DFT results

B2GP-PLYP-D3(BJ)//ωB97X-D3(BJ) run on gas-phase dissociative electron attachment e⁻ + HfCp(OH)2 → HfCp(OH) + OH⁻ (remark: not checked against measurements) finished: thermochemical threshold energy at 0 K = 3.85 eV
harmonic transition-state theory on r²SCAN+rVV10//rev-vdW-DF2 run on the reaction CH3C(C)(CH2)NH2* → CH3C(C)CH2* + NH2* on Mo/N-terminated β-Mo2N(001) (remark: the same calculation in rev-vdW-DF2 missed its lab check on barriers) finished: log10 of the forward rate constant in s⁻¹ (200 °C) = 4.0, log10 of the forward rate constant in s⁻¹ (300 °C) = 5.9, log10 of the forward rate constant in s⁻¹ (400 °C) = 7.2, log10 of the backward rate constant in s⁻¹ (300 °C, per site at unit coverages) = -0.7
LAK run on Pt2Si3 (P6_3/mmc, No. 194), r2SCAN-optimized geometry finished: product ρλ of resistivity and mean free path (constant mean free path, along a) = 11.7 ×10⁻¹⁶ Ω m², product ρλ of resistivity and mean free path (constant mean free path, along c) = 18.9 ×10⁻¹⁶ Ω m², product ρλ of resistivity and mean free path (constant mean free path, from the conductivity's mean over directions) = 13.4 ×10⁻¹⁶ Ω m²
ωB97X-D3(BJ) run on gaseous Zr(NEt2)2⁻, doublet, anion of: bis(diethylamido)zirconium finished: zero-point energy = 7.506 eV
rev-vdW-DF2 run on Ru(CH3NC(CH3)NCH2)(Me-amd) adsorbed on Ru(0001), Me-amd: N,N'-dimethylacetamidinate finished: net Bader charge on the adsorbate = -0.87 e, work function change on adsorption (one adsorbate per 1.59 nm²) = -1.28 eV, highest harmonic wavenumber of the adsorbate = 3034 cm-1
HSE06 run on Y3Al5O12 garnet, Sb incorporated on the Y sublattice (remark: a further charge may be stable) finished: highest stable charge = 2 e, lowest stable charge = 0.00 e
LAK with a full core hole on r²SCAN geometries run on InGaZnO4 (amorphous, low density, 5.53 g/cm³), O atom (neighbours Ga at 1.85 Å (which has 4 O), Zn at 1.92 Å (4 O), In at 2.14 Å (5 O), Zn at 2.42 Å (3 O); 2.54 Å from the defect) at an O vacancy (charge 0; the missing O was bonded to 1 Ga and 2 Zn; nearest metals Zn at 1.7 Å, Ga at 1.9 Å, Zn at 2.5 Å, Zn at 3.3 Å and Ga at 3.8 Å), broadening width 1 eV, energies corrected to reproduce the experimental peak in ZnO (remark: not checked against measurements; a learned potential made the glass; it may ionize in a larger cell) finished: peak cross-section of the O K-edge absorption (1st of 3 peaks) = 1.11 Mb, peak cross-section of the O K-edge absorption (2nd of 3 peaks) = 0.62 Mb, peak cross-section of the O K-edge absorption (3rd of 3 peaks) = 0.42 Mb
r2SCAN run on β-Ga2O3 (C2/m), interstitial C, net spin 0 μB at charge +2 and 1 μB at charge +1 (remark: one charge is never the lowest (negative U); this method missed its lab check) finished: transition level above valence band (+2/+1) = 2.80 eV, transition level below conduction band (+2/+1) = 0.22 eV
HSE06 run on Y3Pd2Si3 (Cmcm), r2SCAN structure, axes a < b < c finished: ballistic conductance per area (across the (001) plane) = 0.123 ×10¹⁵ S/m², ballistic conductance per area (across the (100) plane) = 0.267 ×10¹⁵ S/m², ballistic conductance per area (across the (010) plane) = 0.275 ×10¹⁵ S/m², ballistic conductance per area (across the (110) plane) = 0.262 ×10¹⁵ S/m², ballistic conductance per area (across the (101) plane) = 0.258 ×10¹⁵ S/m², ballistic conductance per area (across the (011) plane) = 0.227 ×10¹⁵ S/m²
rev-vdW-DF2 run on H atom transfer from adsorbed CH3C(O)CHCC to the Si-terminated CoSi2(111) surface, leaving CH2C(O)CHCC* (remark: not checked against measurements; the surface itself rearranges) finished: reaction energy (each species adsorbed separately) = 0.55 eV
r²SCAN+rVV10//rev-vdW-DF2 run on COH(a) → CO(a) + H(a) on the Rh(111) facet (remark: the same calculation in rev-vdW-DF2 missed its lab check; the slab's lower magnetic state isn't used) finished: activation barrier from the adsorbed reactant = 1.05 eV
LC-ωPBE-D3(BJ)/SMD//B3LYP-D4 run on cleavage of the Si–N bond of the silicon nitride cluster model Si(NH2)2F-NHSiH3 by HF in aqueous solution, with 2 extra explicit water molecules and 1 M etchant, via an associative route (remark: this method missed its lab check; in ωB97M-V/SMD it lies below a neighboring minimum, so is no barrier from that side) finished: Gibbs energy of the first transition state relative to the separated reactants (Si-F forms, 25 °C) = 22.9 kJ/mol, Gibbs energy of the third transition state relative to the separated reactants (H transfer, 25 °C) = -36.8 kJ/mol
B2GP-PLYP-D3(BJ)//ωB97X-D3(BJ) run on the gas-phase dissociative ionization e⁻ + AlMe3(PH3) → AlMe3⁺ + PH3 + 2 e⁻ (remark: not checked against measurements) finished: thermochemical threshold energy at 0 K = 9.29 eV
DD-r²SCAN run on monoclinic hafnium(IV) oxide, Ir interstitial, net spin moment: 1 μB for charge 0, 0 μB for charge -1, metastable defect configuration for charge 0 (remark: one charge is never the lowest (negative U); such values missed their lab check) finished: relaxation energy (charge 0, from the geometry of charge -1) = 1.10 eV, Huang Rhys factor (charge 0, from the geometry of charge -1) = 31, effective phonon energy (charge 0, along the 0/-1 configuration coordinate) = 29 meV, relaxation energy (charge -1, from the geometry of charge 0) = 1.16 eV, Huang Rhys factor (charge -1, from the geometry of charge 0) = 32, effective phonon energy (charge -1, along the 0/-1 configuration coordinate) = 30 meV
r²SCAN molecular dynamics run on hydrogen-terminated silicon (100)-(2×1) with singly capped dimer atoms and 3.4 × 10¹⁴ cm⁻² of chlorine in place of hydrogen, recoil ejection of Cl from the surface, PKA: outermost Cl with 1 Cl–Si bond to the surface, direction: outward normal, cell: 1.18 nm², temperature: 0 K (remark: not checked against measurements) finished: outward kinetic energy left to the Cl once it has escaped (estimated after a recoil of 5.028 eV) = 0.11 eV, outward kinetic energy left to the Cl once it has escaped (estimated after a recoil of 6.065 eV) = 1.40 eV
HISS + transition-state theory with r²SCAN prefactors run on O-site vacancy in amorphous quaternary In–Ga–Zn–O, In:Ga:Zn = 2:1:1, average of all samples (remark: a learned potential made the glass; not checked against measurements) finished: activation energy of the defect's diffusivity (charge +2, 100 to 400 °C) = 1.38 eV
rev-vdW-DF2 run on solid In2(tmeda)(Me)6, molecular solid, space group: P21/c, formula units per primitive cell: 2, packing: hypothetical, from the Ga analog (remark: this method missed its lab check on differences between like compounds; probably too high, as the crystal has no thermal expansion or disorder; the real compound may be bridged, and far less volatile; a very soft mode may overstate the entropy and pressure) finished: sublimation entropy at 298 K and 1 bar = 271 J/(mol K)
one-shot HSE06 on r²SCAN+rVV10 orbitals and geometries run on substrate-free GeO2 film (tetragonal rutile, P42/mnm) with (100) orientation and 10 layers of cations, before adsorption (remark: this method missed its lab check; the k-mesh can miss a band edge) finished: ionisation energy (from the bulk band edge, mean of both faces) = 9.54 eV
scalar-relativistic r²SCAN run on Cd–Cd pair (neutral atoms, isolated), energies in the center-of-mass system, collision at zero impact parameter, lowest state found (remark: not checked against measurements) finished: distance of closest approach (at 1 eV) = 2.350 Å, distance of closest approach (at 3 eV) = 2.090 Å, distance of closest approach (at 10 eV) = 1.793 Å, distance of closest approach (at 30 eV) = 1.524 Å, distance of closest approach (at 100 eV) = 1.235 Å, distance of closest approach (at 300 eV) = 0.970 Å
r²SCAN+rVV10 run on single Cu adatom on the Cu(100) surface finished: distance to the nearest Cu atom (at the easiest hop's saddle) = 2.28 Å, height above the clean surface's outermost atom (at the easiest hop's saddle) = 1.82 Å, Bader charge (at the easiest hop's saddle) = 0.01 e, magnitude of its Hirshfeld spin moment (at the easiest hop's saddle) = 0.00 μB
PBEsol ΔSCF on HSE06 geometries run on a-Al2O3/a-SiO2 stack, Si atom (bonded to 3 O at 1.63 to 1.71 Å and 1 Al at 2.39 Å; 1.5 Å from the defect's centre; 0.3 Å into the amorphous Al2O3 from the interface) at an O vacancy (charge 0; 0.6 Å into the amorphous Al2O3 from the interface) in a stack (remark: atoms' shifts narrowly missed their lab check; one small model of the interface; the frozen core made Si's shifts 12% too large in test molecules) finished: core-level Si 2p binding-energy shift (relative to the same atom without the defect) = -0.81 eV, initial-state part of the Si 2p shift (relative to the same atom without the defect) = -0.30 eV, final-state (screening) part of the Si 2p shift (relative to the same atom without the defect) = -0.51 eV
rev-vdW-DF2 on r²SCAN+rVV10 geometries run on single Ir atom on freestanding monolayer 1H-MoSe2 with an O_Se substitutional defect in the upper face (remark: not checked against measurements; a trap on the path costs more to leave; from below, a trap on the path costs more to leave) finished: barrier to pass through the sheet from where it lands (from above) = 0.77 eV, barrier to pass through the sheet from where it lands (from below) = 1.11 eV
PBEsol run on wurtzite AlN with Ga on 83.3% of the cation sites, stress-free, one quasi-random Ga40Al8N48 cell (remark: the same calculation in r2SCAN+rVV10 missed its lab check) finished: optical permittivity perpendicular to c = 5.57, optical permittivity along c = 5.76
transition-state theory on ωB97M-V//r²SCAN+rVV10 run on amorphous TiO2 surface with an OH density of 4.1 nm⁻², reaction O-H* + MoF6 → O-MoF5* + HF (with that O pulled off the surface in the product's settled form), lateral cell area 1.46 nm², under 10 Pa of gas (remark: r2SCAN+rVV10 missed its lab check on sticking probabilities; a higher saddle may lie on the way; an unconfirmed saddle; one patch of a glass that a learned potential made; with estimated vibrations) finished: log10 of the net rate per site in s⁻¹, ignoring competing reactions (150 °C) = 3.4, log10 of the net rate per site in s⁻¹, ignoring competing reactions (250 °C) = 2.8, log10 of the net rate per site in s⁻¹, ignoring competing reactions (350 °C) = 2.4, log10 of the net rate per site in s⁻¹, ignoring competing reactions (450 °C) = 2.1